Simulation summary

Task: estimate the HSE06 result for a Pd dopant on a Ga site (Pd_Ga) in wurtzite gallium nitride [P6₃mc, no. 186] (charge 0, spin 3/2, about C3v symmetry, nucleus: Ga with 4 N at 1.94 to 1.95 Å, 3.21 Å from the atom with the most spin, mean of 3 alike) (remark: the isotropic part lacks core polarization).
Answer: smallest-magnitude principal value of the ⁶⁹Ga hyperfine tensor -6.86 MHz, ⁶⁹Ga A-tensor eigenvalue of intermediate magnitude -8.54 MHz and gallium-69 hyperfine parameter along the principal axis of strongest coupling -9.54 MHz

Q: What does HSE06 give for a C–Ti defect pair (C_O–Ti_Ga) in beta-gallium(III) oxide [C2/m, no. 12] (charge 0, spin 1/2, on the Ga site with 6 O at a mean 2.00 Å and the O site with 3 Ga at a mean 1.87 Å, about Cs symmetry, nucleus: Ga with 4 O at 1.83 to 1.87 Å, 3.32 Å from the atom with the most spin, mean of 2 alike) (remark: this charge is never the stable one; the isotropic part lacks core polarization)?
A: The smallest-magnitude principal value of the ⁶⁹Ga hyperfine tensor is -7.02 MHz, the ⁶⁹Ga A-tensor eigenvalue of intermediate magnitude is -7.85 MHz and the gallium-69 hyperfine parameter along the principal axis of strongest coupling is -7.99 MHz.

Task: estimate the HSE06 result for a Cr dopant on a Ga site (Cr_Ga) in zincblende gallium arsenide (charge -1, spin 2, about Cs symmetry, nucleus: Ga with 4 As at 2.44 to 2.47 Å, 3.99 Å from the atom with the most spin, mean of 4 alike) (remark: the isotropic part lacks core polarization).
Answer: smallest-magnitude principal value of the ⁶⁹Ga hyperfine tensor 20.0 MHz, ⁶⁹Ga A-tensor eigenvalue of intermediate magnitude 20.3 MHz and gallium-69 hyperfine parameter along the principal axis of strongest coupling 21.7 MHz